DFT results

Na2ZnP2O7 in P42/mnm by r²SCAN => E_form -2.33 eV/atom
MgTiWO6 in P-31c by r²SCAN => ratio of bulk to shear moduli (K/G) 1.86, longitudinal speed of sound 6.40 km/s, transverse speed of sound 3.58 km/s, Debye sound velocity vD 3.99 km/s, T_Debye 534 K, minimum lattice thermal conductivity 1.5 W m-1 K-1